First-principles data

Crystal & Symmetry & Case & Theory & Remark & Result \\
\hline
Sc2AlF9 & P-3m1, no. 164 & biaxially strained by -1.6% in the (0001) plane & DFT (r2SCAN) & - & strain-induced change in total energy 2.813 meV per atom; average in-plane stress (tensile positive) -1.928 GPa \\
Ba2ZrTaO6 & P4/mmm, no. 123 & - & DFT (PBEsol) & - & C33 349.6 GPa; C44 74.99 GPa; ν_VRH 0.277; longitudinal wave velocity of the polycrystalline aggregate 6.290 km s⁻¹; speed of sound (shear waves, polycrystal) 3.495 km s⁻¹; elastic Debye temperature θ_D 480.3 K \\
NiAs-type NbS & - & - & mBEEF & - & DOS within ~0.2 eV of E_F 0.632 states/eV per atom; Fermi velocity averaged over the Fermi surface 5.548 10⁵ m/s \\
NaLiCdO2 & P3m1, no. 156 & +3% (11-20) biaxial strain, out-of-plane dimension fixed & MACE-MPA-0 (machine-learned potential) & - & strain-induced change in total energy 8.954 meV per atom; average in-plane stress (tensile positive) 3.342 GPa \\
Pb2BiNbO6 & P4/mmm, no. 123 & - & DFT (PBEsol) & without LO-TO splitting & highest phonon wavenumber at q = 0 (without LO–TO splitting) 709 cm-1 \\
AuCu5Sn2 & I4/mmm, no. 139 & lattice parameters set to AuCu5Ga2 values & hybrid DFT (HSE06) & - & calculated bandgap energy 0.00 eV \\
α-ThSi2-type LaGe2 & I41/amd & +1.5% uniaxial strain along [001] & HSEsol & - & V/N 23.4 Å³/atom \\
ordered ZrSi0.25Ge0.75Te0.5Se0.5 & Fmm2, no. 42 & - & DFT (PBEsol) & - & incompressibility 97 GPa \\